Task: estimate the r2SCAN result for Nd2Au5Zn5 in Pmmm.
Answer: calculated density 11.70 g/cm3, decomposition energy ΔE_d (compound minus competing phases) 17 meV/atom and DOS at the Fermi level 0.49 per eV per atom

Q: What does r²SCAN+rVV10 give for a CuAu-I GaAlAs2(112) slab?
A: The ionization potential (IP) is 5.4 eV.

Q: What does HSE06 give for Mg2SnSiN4 in I-42m?
A: The V/N is 12 Å³ per atom.

Task: estimate the a search for surface states (r²SCAN) result for Cd2ZnTe3 in Cc (remark: may differ on a face or cut of like energy).
Answer: computed extent of unoccupied surface states into the band gap 0.00 eV, computed intrusion of filled surface bands into the bulk gap 0.00 eV and computed total in-gap energy width of surface states 0.00 eV